DFT results

DFT (r2SCAN) predicts that gold replacing mercury (Au_Hg) (site 1 of 2) in Hg3ZrS2Cl6 (P21/c) (1 of 6 replaced) has a calculated widest gap near the Fermi level of 1.733 eV and a calculated gap between filled and empty levels of 0.291 eV.
hybrid DFT (HSE06) predicts that SnGeSeTe (Pm) has a calculated widest gap near the Fermi level of 0.307 eV and a calculated gap between filled and empty levels of 0.307 eV.
rSCAN predicts that Sc6InN7 (R-3) has a calculated widest gap near the Fermi level of 1.035 eV and a calculated gap between filled and empty levels of 1.035 eV.
hybrid DFT (HSE06) predicts that Zn2Ti3O8 (C2/m) has a calculated widest gap near the Fermi level of 4.031 eV and a calculated gap between filled and empty levels of 4.031 eV.